formula; symmetry; method; result
triclinic C₁₈H₁₆Cl₂N₄O₂S₂; P-1; r²SCAN+rVV10; "Pugh's ductility index (B/G) 1.87; vl 3.79 km/s; transverse sound velocity 2.12 km/s; average speed of sound 2.36 km/s; Debye temperature TD 321 K; minimum lattice thermal conductivity 0.94 W/mK"
monoclinic Sc₂Se₂S; C2/m; DFT (r2SCAN); elastic constant C46 5.8 GPa